Calculations on Au3Ag4In5 [Cm] with PBEsol yield a DOS near E_F (about ±0.4 eV) of 0.280 states/eV per atom.
Calculations on Ni4GeSi3 [P2_1] (external pressure of 4 GPa) with r2SCAN yield a DOS near E_F (about ±0.4 eV) of 0.262 states/eV per atom.
When unstrained MnPd (P4/mmm) is measured, the ordered moment is 4.4 μB (for Mn, neutron diffraction). With PBEsol, we obtain for CsCl-type MnPd (-2% [001] uniaxial strain) a DOS near E_F (about ±0.4 eV) of 0.574 states/eV per atom, a largest on-site spin moment of 3.787 μ_B, an E_strained − E_unstrained of -3.633 meV per atom and a uniaxial stress (tension positive) of 2.513 GPa.
With r2SCAN, we obtain for HfVTiN3 [P-3m1] (P-3m1 site ordering, fraction of unlike pairs = 33%) a DOS near E_F (about ±0.4 eV) of 0.499 states/eV per atom.
Calculations on HfWZr2S8 [C2/m] with rSCAN yield a DOS near E_F (about ±0.4 eV) of 0.373 states/eV per atom.
With RPBE, we obtain for Mo2CoNiP2 [P-62m] (external pressure of 4.5 GPa) a DOS near E_F (about ±0.4 eV) of 0.629 states/eV per atom.
Calculations on Al6NP3Sb2 [P3m1] with SCAN yield a DOS near E_F (about ±0.4 eV) of 0.076 states/eV per atom.
With PBEsol, we obtain for Ta4Nb3C7 [R3m] (under biaxial strain of +1% in the (0001) plane) a DOS near E_F (about ±0.4 eV) of 0.332 states/eV per atom, an E_strained − E_unstrained of 4.234 meV per atom and an average in-plane stress (tensile positive) of 6.139 GPa.
With r2SCAN, we obtain for Fe2AlO4 [Imma] (remark: not the ground state) a DOS near E_F (about ±0.4 eV) of 0.341 states/eV per atom, a near-E_F spin polarization of -99.97 % and a largest on-site spin moment of 3.970 μ_B.
With PBE+D3(BJ), we obtain for SnPt3Se8 [C2/m] a DOS near E_F (about ±0.4 eV) of 0.221 states/eV per atom.
Calculations on klockmannite CuSe with r2SCAN yield a DOS near E_F (about ±0.4 eV) of 0.330 states/eV per atom.
Calculations on Ti2CoNiSi2 [Amm2] (under biaxial strain of -3% in the (010) plane) with PBEsol yield a DOS near E_F (about ±0.4 eV) of 0.713 states/eV per atom, an E_strained − E_unstrained of 26.44 meV per atom and an average in-plane stress (tensile positive) of -11.48 GPa.
With PBEsol, we obtain for Ta3CN2 [Amm2] (+2.25% [010] uniaxial strain) a DOS near E_F (about ±0.4 eV) of 0.231 states/eV per atom, an E_strained − E_unstrained of 6.951 meV per atom and a uniaxial stress (tension positive) of 8.987 GPa.
With PBE, we obtain for W2MoS6O3 [Cmmm] (external pressure of 2 GPa) a DOS near E_F (about ±0.4 eV) of 0.304 states/eV per atom.
With PBE, we obtain for IrPt3Ni4Si8 [Pm] a DOS near E_F (about ±0.4 eV) of 0.286 states/eV per atom.
Calculations on Al4HfZrC5 [R3m] (under biaxial strain of -1% in the (0001) plane) with PBE yield a DOS near E_F (about ±0.4 eV) of 0.154 states/eV per atom.
Calculations on V2Pt3SSe9 [P3m1] with LAK yield a DOS near E_F (about ±0.4 eV) of 0.351 states/eV per atom, a near-E_F spin polarization of 64.77 % and a largest on-site spin moment of 1.584 μ_B.
Calculations on In4GeTe7 [P-3m1] with r²SCAN+rVV10 yield a DOS near E_F (about ±0.4 eV) of 0.323 states/eV per atom.
Calculations on HfTi4Se10 [P-3m1] with PBE yield a DOS near E_F (about ±0.4 eV) of 0.296 states/eV per atom.
With PBE, we obtain for Cs2ScTa2O8 [P4/mmm] (remark: doubtful) a DOS near E_F (about ±0.4 eV) of 0.384 states/eV per atom.
Calculations on ZrPdNi2Si4 [Pm] (+3% biaxial strain in the (001) plane) with PBE yield a DOS near E_F (about ±0.4 eV) of 0.433 states/eV per atom.
With PBEsol, we obtain for Ba4Bi3 [I-43d] (under biaxial strain of -0.75% in the (111) plane) (remark: doubtful) a DOS near E_F (about ±0.4 eV) of 0.613 states/eV per atom.
With PBE, we obtain for Hf4CN [P2/c] a DOS near E_F (about ±0.4 eV) of 0.448 states/eV per atom.
Calculations on Ti3Nb3Al2C4 [P3m1] with MS2 yield a DOS near E_F (about ±0.4 eV) of 0.345 states/eV per atom.